cubic Cs2NaAlF6, +2% biaxial strain in the (001) plane by PBEsol -> lowest optical phonon at the zone centre (negative if imaginary) 77.10 cm⁻¹
trigonal NiAl5 in P-3m1 by PET-OMat-S (machine-learned potential) -> lowest optical phonon at the zone centre (negative if imaginary) 38.40 cm⁻¹
monoclinic Mg2Sn2P3As in C2, +2.25% biaxial strain in the (001) plane, other dimensions held by r²SCAN -> lowest optical phonon at the zone centre (negative if imaginary) 87.18 cm⁻¹
tetragonal BaMgIn3 in I-4m2, +1% biaxial strain in the (001) plane by HSE06 -> lowest optical phonon at the zone centre (negative if imaginary) 45.54 cm⁻¹
orthorhombic Pt2SeS in Fmmm, -0.75% uniaxial strain along [100] by r²SCAN -> lowest optical phonon at the zone centre (negative if imaginary) 76.39 cm⁻¹
Na2ZrBr6 in Fm-3m by r²SCAN+D3(BJ) -> lowest optical phonon at the zone centre (negative if imaginary) -73.61 cm⁻¹, mean electronic relative permittivity 3.492, long-wavelength refractive index (mean over directions) 1.869, birefringence (extraordinary less ordinary index) 0.000
LaH2I in P-3m1, +5.4% shear strain between [11-20] and [0001] by HSE06+D3 -> lowest optical phonon at the zone centre (negative if imaginary) 31.45 cm⁻¹
orthorhombic Ca3MgO4 in Cmmm, +1.6% uniaxial strain along [001] by r²SCAN -> lowest optical phonon at the zone centre (negative if imaginary) 107.0 cm⁻¹, mean electronic relative permittivity 3.477, long-wavelength refractive index (mean over directions) 1.865
trigonal Cd3Zn3SeTe5 in P3m1 by PET-MAD-S 1.6+D3(BJ) (machine-learned potential) -> lowest optical phonon at the zone centre (negative if imaginary) 20.30 cm⁻¹
rhombohedral SrBi2HfO6 in R3, at 4 GPa by r²SCAN+D3(BJ) -> lowest optical phonon at the zone centre (negative if imaginary) 83.47 cm⁻¹, mean electronic relative permittivity 5.255, long-wavelength refractive index (mean over directions) 2.292, birefringence (extraordinary less ordinary index) -0.084
LaScZn2 in P4/mmm by HSE06 -> lowest optical phonon at the zone centre (negative if imaginary) 91.32 cm⁻¹
hexagonal SrCu3Zn2 in P6/mmm by SevenNet-0 (machine-learned potential) -> lowest optical phonon at the zone centre (negative if imaginary) 45.13 cm⁻¹
Ca4In in I4/m by r²SCAN -> lowest optical phonon at the zone centre (negative if imaginary) 89.20 cm⁻¹
triclinic PdS2Cl6 in P-1, at 3 GPa by r²SCAN+D3(BJ) (remark: doubtful: it relaxed to a cell whose proportions differ from the given one's by over 8%) -> lowest optical phonon at the zone centre (negative if imaginary) 64.38 cm⁻¹
monoclinic Cd2Hg3STe4 in Cm, -2.4% uniaxial strain along [010], other dimensions held by PBEsol -> lowest optical phonon at the zone centre (negative if imaginary) 16.98 cm⁻¹
Ta2CrMn in P4/mmm by HISS -> lowest optical phonon at the zone centre (negative if imaginary) -210.8 cm⁻¹
TaNbAsP in Pmm2, -3% biaxial strain in the (001) plane, other dimensions held by SevenNet-l3i5 (machine-learned potential) -> lowest optical phonon at the zone centre (negative if imaginary) 60.48 cm⁻¹
hexagonal Zr2Mo3N5 in P-6m2 by PET-MAD-S 1.6 (machine-learned potential) -> lowest optical phonon at the zone centre (negative if imaginary) 78.77 cm⁻¹
tetragonal Cu2InGaS4 in I-4 by PBEsol -> lowest optical phonon at the zone centre (negative if imaginary) 76.03 cm⁻¹
orthorhombic W3Mo in Cmmm by SevenNet-l3i5 (machine-learned potential) -> lowest optical phonon at the zone centre (negative if imaginary) 51.07 cm⁻¹
orthorhombic In3AlPSb3 in Amm2, on the lattice of In3AlAsSb3 by PBEsol -> lowest optical phonon at the zone centre (negative if imaginary) 36.12 cm⁻¹
trigonal Cs2Mg2Si2O7 in P-31m by MACE-MPA-0 (machine-learned potential) -> lowest optical phonon at the zone centre (negative if imaginary) 62.27 cm⁻¹
Sr2AlNbO6 in Fm-3m, +1.5% uniaxial strain along [111] by PBEsol -> lowest optical phonon at the zone centre (negative if imaginary) -51.74 cm⁻¹, mean electronic relative permittivity 4.641, long-wavelength refractive index (mean over directions) 2.154, birefringence (extraordinary less ordinary index) 0.010
monoclinic Tl3TeBr in C2/m, -3% biaxial strain in the (100) plane by PBEsol -> lowest optical phonon at the zone centre (negative if imaginary) 14.76 cm⁻¹
RhSi2 in Fm-3m by WC -> lowest optical phonon at the zone centre (negative if imaginary) 268.2 cm⁻¹
spinel cadmium indate, -0.5% uniaxial strain along [001] by r²SCAN -> lowest optical phonon at the zone centre (negative if imaginary) 85.50 cm⁻¹
KLaSSe in R3m by r²SCAN -> lowest optical phonon at the zone centre (negative if imaginary) 93.92 cm⁻¹, mean lattice thermal conductivity at 300 K 3.392 W/(m K), lattice thermal conductivity across the c axis at 300 K 4.354 W/(m K), lattice thermal conductivity along the c axis at 300 K 1.466 W/(m K), mean lattice thermal conductivity at 300 K with a single isotope of each element 3.429 W/(m K)
PtAu2Zn3 in P4/mmm by r²SCAN -> lowest optical phonon at the zone centre (negative if imaginary) 45.61 cm⁻¹
Cu2Sc2SeSTe2 in C2, on the lattice of Cu2Ga2SeSTe2 by MACE-MPA-0+D3(BJ) (machine-learned potential) -> lowest optical phonon at the zone centre (negative if imaginary) 44.34 cm⁻¹
triclinic vanadium(V) oxide in P-1, +2% uniaxial strain along [100] by HSE06+D3(BJ) -> lowest optical phonon at the zone centre (negative if imaginary) 75.39 cm⁻¹
orthorhombic CsCuS in Cmcm by AM05 -> lowest optical phonon at the zone centre (negative if imaginary) 37.54 cm⁻¹
trigonal CdZn3S3Te in P3m1, -0.75% uniaxial strain along [1-100] by PET-MAD-S 1.6 (machine-learned potential) -> lowest optical phonon at the zone centre (negative if imaginary) 40.71 cm⁻¹